compound, symmetry, theory, remark, computed band gap [eV], experiment
CuVS3, "Pmn2_1, No. 31", HSE06 with spin-orbit coupling, -, 1.14, -
Ba4Nb6O19, "I23, No. 197", HSE06, -, 2.82, -
Sr11As6O2, P-4m2, HSE06, -, 1.51, -
V2W3O14, "R-3m, No. 166", DD-RSH-CAM with spin-orbit coupling, -, 3.01, -
BiGaSe3, "Ama2, No. 40", an optimally tuned hybrid with spin-orbit coupling, -, 1.60, -
Cs2In2SiSe6, "I4/mcm, No. 140", HSE06, -, 3.20, -
CaHfN2, P63/mmc, r²SCAN, -, 1.06, -
ScWO5, "C2/c, No. 15", r2SCAN+U, -, 1.51, -
CsNbTeO6, "P312, No. 149", HSE06, -, 3.54, -
K3GdI6, C2, HSE06, -, 4.26, -
ordered Cs0.75Li0.25Si, "Pnma, No. 62", HSE06, -, 1.87, -
Li2Cu2SiTe3Se, "Pmn2_1, No. 31", HSE06 with spin-orbit coupling, -, 1.50, -
Sr3Ni6As2P4, "Immm, No. 71", r²SCAN, -, 0.00, -
Zr2Mn3Al9, Cmcm, r²SCAN, -, 0.00, -
NdAlO3, "R-3c, No. 167", r²SCAN, 4f levels left out, 4.77, -
LiZn6AlO8, "Pmn2_1, No. 31", HSE06, -, 3.18, -
Sr2CO4, "Pnma, No. 62", DD-r2SCANH with spin-orbit coupling, -, 8.88, -
BaLu2Hf4S12, C2/m, DD-RSH-CAM with spin-orbit coupling, -, 2.89, -
KLi2P, "Pmmn, No. 59", DD-r2SCANH, -, 2.33, -
Ba5Ge4S3, "P2_1/m, No. 11", HSE06, -, 1.26, -
SrLa3Al8, "R3m, No. 160", r²SCAN, -, 0.00, -
SrPbS2, "I4_1/amd, No. 141", r2SCAN+rVV10, -, 1.92, -
Be4HgPo4Te, "I-4, No. 82", HSE06, -, 1.84, -
FeTiN2, "Pmma, No. 51", r²SCAN, -, 0.00, -
RbLaZrO4, "P-42_1m, No. 113", HSE06, -, 5.05, -
Li6Mg5Ni14Cu4Bi16, "R-3m, No. 166", r²SCAN, -, 0.00, -
AgSi2H2Br, "P2_1/m, No. 11", HSE06, -, 2.44, -
CsGaTe2, "C2/c, No. 15", DD-RSH-CAM with spin-orbit coupling, -, 2.81, -
Mg2Sn7Te10, "R-3m, No. 166", r²SCAN, -, 0.00, -
NbIn7Sb8, F-43m, HSE06, -, 0.83, -
Ti2RuAl, Pmma, PBEsol, -, 0.00, -
ZnAl2Se4, I-4, HSE06, -, 3.36, "band gap = 3.68 eV (single crystal, 10 K, direct, from A exciton series limit, E||c, excitonic reflection spectra)"